Computed values

Q: What does LAK give for Ge2ZrHfO6 [Pmm2]?
A: The volume per atom is 14.2 Å^3/atom.